| compound | symmetry | system | functional | remark | result | lab value |
|---|---|---|---|---|---|---|
| SnTiMoS6 | P3m1 | on the lattice of SnZrMoS6 | r2SCAN+rVV10 | - | mean nearest-neighbour distance 2.490 Å; Ti-site bond length averaged over the 6 nearest neighbours 2.453 Å | - |
| HgGaSbTe | R3m | - | PBEsol+D3(BJ) | - | formation energy per atom -0.1 eV atom⁻¹ | - |
| Ir2Rh3Pt2 | C2/m | - | r2SCAN+rVV10 | doubtful: it includes the strain energy of another functional's geometry | formation energy per atom 0.0 eV atom⁻¹ | - |
| YNiIn | C2/m | - | vdW-DF-cx | - | computed electronic band gap 0.0 eV | - |
| SnSb2O6 | C2/c | -1.6% biaxial strain in the (001) plane | HSE06 | - | computed Eg^dir 0.451 eV | - |
| PrAlH6 | R-3m | - | PBEsol+SOC | - | net magnetic moment μ 0.2 μB per atom | - |
| Sr4Pd2Au | R3m | R3m order with 75% unlike pairs | PET-OMat-S (machine-learned potential) | - | cell volume per atom 31 A^3/atom | - |
| Ni3Pt | P63/mmc | on the lattice of Ni3Fe | PBEsol | - | net magnetic moment μ 0.6 μB per atom | unstrained Ni0.75Pt0.25 (alloy): saturation moment per atom = 0.44 μB |
| C10H3Br2Cl2IN2 | P1 | at 1 GPa | PBEsol+D3(BJ) | doubtful | hole effective mass (harmonic mean over directions) 8.103 m0 | - |
| Au4AgCuAl2 | R-3m | - | r2SCAN | - | length of lattice vector a 4.469 Å; lattice parameter c 22.08 Å; D_calc 13.21 g/cm^3; mean nearest-neighbour distance 2.664 Å; minimum distance from Cu to its nearest neighbors 2.618 Å; longest Cu bond length in the first coordination shell 2.705 Å | - |
| ZnHfO3 | R-3c | - | MACE-MPA-0 (machine-learned potential) | - | lowest q = 0 optical phonon frequency ν_opt (minus sign if imaginary) 42.55 cm-1 | - |
| InAl3As2Sb2 | P3m1 | - | r2SCAN50 | - | computed Eg^dir 2.317 eV | - |
| MnZn3Te2Se2 | Cmm2 | - | PBEsol | not the ground state | transverse elastic wave velocity in the polycrystal 1.925 km/s; ΘD (elastic) 217.8 K | - |
| AlBN2 | P21/m | - | r2SCAN+D3(BJ) | - | length of lattice vector a 4.271 Å; b-axis lattice constant 2.455 Å; lattice parameter c 8.507 Å; D_calc 2.473 g/cm^3; mean nearest-neighbour distance 1.578 Å; β angle of the conventional unit cell 97.81 degrees | - |
| TiNbW2Al12 | Pmmm | +1.5% uniaxial strain along [100] | PBEsol | - | D(E) averaged from about 0.4 eV below to about 0.4 eV above EF 0.350 states/eV per atom; E_strained − E_unstrained 1.639 meV/atom; uniaxial tensile stress (negative in compression) 2.273 GPa | - |
| Pd8TeS | P-4 | - | PBEsol | - | D(E) averaged from about 0.2 eV below to about 0.2 eV above EF 0.465 states/eV per atom | - |